Q: What does ωB97M-V//r2SCAN+rVV10 give for the reaction Ge-H* + SiH2Cl2 → Ge-SiH2Cl* + HCl on dimerized (100) face of Si0.5Ge0.5 (2×1 reconstruction, every dimer atom singly H-terminated) (1.22 nm² surface unit cell) (remark: r2SCAN+rVV10 missed its lab check on barriers; one random arrangement of the alloy)?
A: The ETS − EIS, with the adsorbed state as initial state (IS) is 1.93 eV and the transition-state level, with the zero of energy at the separated reactants is 1.55 eV.

Q: What does rev-vdW-DF2//r2SCAN+rVV10 give for the etch step HBr(g) → Br (on 2 Mo) + H (on 1 N) (HBr splitting its H-Br bond, starting over Mo and N) on clean β-Mo2N(001) (surface unit cell of 1.44 nm²) (remark: not checked against measurements; its electronic state is in doubt; r2SCAN+rVV10's magnetism here may be an artefact; the surface is metastable, as it has a lower form)?
A: The forward activation barrier starting from the adsorbed reactant is 0.04 eV, the relative energy of the transition state, with the separated reactants as zero is -0.40 eV, the barrier height for the reverse reaction is 1.38 eV and the highest overall barrier between any state and a later state on the energy profile is 0.04 eV.